DFT results

Pb₃CdS₄ in #166, (112̄0) facet, thickness t = 8.3 Å / DFT (PBE) / electron affinity (EA): 3.24 eV
orthorhombic CaCl₂ in #58, (010) facet, thickness t = 9.7 Å / DFT (PBEsol) / electron affinity (EA): 2.54 eV
orthorhombic tridymite (SiO₂) in #20, (110) facet, thickness t = 13.1 Å / DFT (PBE) / electron affinity (EA): 4.73 eV [observed: SiO2 (amorphous): electron affinity = 0.9 eV (300 K, approximate)]
Ga2InP2As in Imm2, (010) surface, 6.0 Å film / DFT (r2SCAN) / electron affinity (EA): 5.04 eV
ordered InTe₀.₅Se₀.₅ in #156, isolated sheet, 1 ML / rev-vdW-DF2 (remark: doubtful) / electron affinity (EA): 4.77 eV
CdCl₂ in #166, isolated sheet, 1 ML / r2SCAN+D3(BJ) / electron affinity (EA): 3.66 eV
ZrAsBr in P3m1, sheet, 3 layers / DFT (PBEsol) (remark: doubtful) / electron affinity (EA): 5.73 eV
m-ZrO₂, (010) facet, thickness t = 5.2 Å / DFT (PBE) / electron affinity (EA): 1.66 eV [observed: ZrO2 (phase not stated): electron affinity = 2.07 eV]
BeGeAs₂ in #160, (112̄0) facet, thickness t = 7.6 Å / revPBE / electron affinity (EA): 4.47 eV
tetragonal AgGaS₂, (110) facet, thickness t = 6.0 Å / DFT (r2SCAN) / electron affinity (EA): 3.81 eV
4H-SnS₂ in #186, isolated sheet, 2L / DFT (LDA) / electron affinity (EA): 5.61 eV [observed: SnS2 (P-3m1): electron affinity = 4.2 eV]
ordered MoS₁.₅Se₀.₅ in #11, isolated sheet, 1 ML / HSE06@PBE (remark: doubtful) / electron affinity (EA): 3.97 eV
InS, P(S) in a sheet, 25% P doping / DFT (r2SCAN) (remark: doubtful) / electron affinity (EA): 5.97 eV
ordered Sn₀.₅Ge₀.₅Se, isolated sheet / DFT (PBE) (remark: doubtful) / electron affinity (EA): 3.72 eV
WMoTe₂S₂, isolated sheet / hybrid DFT (HSE06) / electron affinity (EA): 3.54 eV
Ge₅Si in #44, (010) facet, H-terminated 18.2 Å slab / DFT (PBE) / electron affinity (EA): 3.89 eV